At the a fit to the RPA's screening (on r2SCAN's bands) level, RbCdAs (space group #194) shows a reciprocal screening length of 1.08 Å⁻¹.
According to a fit to the RPA's screening (on r2SCAN's bands), chalcopyrite zinc germanium phosphide (space group #122) has a reciprocal screening length of 1.25 Å⁻¹.
According to a fit to the RPA's screening (on r2SCAN's bands), zinc tin phosphide (space group #115) has a reciprocal screening length of 1.23 Å⁻¹.
According to a fit to the RPA's screening (on r2SCAN's bands), zinc germanium nitride (space group #122) has a reciprocal screening length of 1.43 Å⁻¹.
According to a fit to the RPA's screening (on r2SCAN's bands), GeSi3O (space group P3) has a reciprocal screening length of 1.20 Å⁻¹.
At the a fit to the RPA's screening (on r2SCAN's bands) level, Al₅V₅O₂₀·H₂O (space group #1) shows a reciprocal screening length of 1.15 Å⁻¹.
At the a fit to the RPA's screening (on r2SCAN's bands) level, MgPdTeO₆ (space group #163) shows a reciprocal screening length of 1.40 Å⁻¹.
According to a fit to the RPA's screening (on r2SCAN's bands), GeOsSe (space group #14) has a reciprocal screening length of 1.40 Å⁻¹.
According to a fit to the RPA's screening (on r2SCAN's bands), Li3Ca2PN4 (space group P-3m1) has a reciprocal screening length of 1.36 Å⁻¹.
According to a fit to the RPA's screening (on r2SCAN's bands), magnesium cyanamide (space group #122) has a reciprocal screening length of 1.53 Å⁻¹.
According to a fit to the RPA's screening (on r2SCAN's bands), ZnBeO2 (space group Pmc21) has a reciprocal screening length of 1.48 Å⁻¹.
At the a fit to the RPA's screening (on r2SCAN's bands) level, BaZrN2 (space group Pna21) shows a reciprocal screening length of 1.29 Å⁻¹.
At the a fit to the RPA's screening (on r2SCAN's bands) level, Hg₂SbF₆ (space group #2) shows a reciprocal screening length of 1.09 Å⁻¹.
According to a fit to the RPA's screening (on r2SCAN's bands), barium aluminate (space group #193) has a reciprocal screening length of 1.36 Å⁻¹.
According to a fit to the RPA's screening (on r2SCAN's bands), defect chalcopyrite mercury thiogallate (space group #82) has a reciprocal screening length of 1.25 Å⁻¹.
According to a fit to the RPA's screening (on r2SCAN's bands), Ac3AlTe6 (space group P21212) has a reciprocal screening length of 1.19 Å⁻¹.
According to a fit to the RPA's screening (on r2SCAN's bands), germanium telluride (space group #186) has a reciprocal screening length of 1.08 Å⁻¹.
At the a fit to the RPA's screening (on r2SCAN's bands) level, Li₂Ca₆Mg₃ZrS₁₂ (space group #12) shows a reciprocal screening length of 1.28 Å⁻¹.
At the a fit to the RPA's screening (on r2SCAN's bands) level, Sr2Ag2SeSF2 (space group P4/nmm) shows a reciprocal screening length of 1.33 Å⁻¹.
At the a fit to the RPA's screening (on r2SCAN's bands) level, Rb4Sr2ZrNbO7N (space group P1) shows a reciprocal screening length of 1.37 Å⁻¹.
At the a fit to the RPA's screening (on r2SCAN's bands) level, HgCdBe₂Te₄ (space group #82) shows a reciprocal screening length of 1.18 Å⁻¹.
According to a fit to the RPA's screening (on r2SCAN's bands), W₃TeS₅ (space group #8) has a reciprocal screening length of 1.36 Å⁻¹.
At the a fit to the RPA's screening (on r2SCAN's bands) level, NaTiS₄ (space group #14) shows a reciprocal screening length of 1.24 Å⁻¹.
According to a fit to the RPA's screening (on r2SCAN's bands), BiAlO₃ (space group #26) has a reciprocal screening length of 1.40 Å⁻¹.
According to a fit to the RPA's screening (on r2SCAN's bands), CaC2-III (space group C2/m) has a reciprocal screening length of 1.34 Å⁻¹.
At the a fit to the RPA's screening (on r2SCAN's bands) level, LiAgInAlO₄ (space group #11) shows a reciprocal screening length of 1.39 Å⁻¹.
According to a fit to the RPA's screening (on r2SCAN's bands), SnF3 (space group R-3) has a reciprocal screening length of 1.26 Å⁻¹.
According to a fit to the RPA's screening (on r2SCAN's bands), Rb₂Si₄O₉ (space group #176) has a reciprocal screening length of 1.44 Å⁻¹.
According to a fit to the RPA's screening (on r2SCAN's bands), Li₅Ag₄AuSc₆In₄O₂₀ (space group #12) has a reciprocal screening length of 1.39 Å⁻¹.
According to a fit to the RPA's screening (on r2SCAN's bands), NbXeF7 (space group P21/c) has a reciprocal screening length of 1.30 Å⁻¹.
At the a fit to the RPA's screening (on r2SCAN's bands) level, LiCa₂ZnAsTe₂ (space group #160) shows a reciprocal screening length of 1.18 Å⁻¹.
At the a fit to the RPA's screening (on r2SCAN's bands) level, InAl₃P₄ (space group #31) shows a reciprocal screening length of 1.21 Å⁻¹.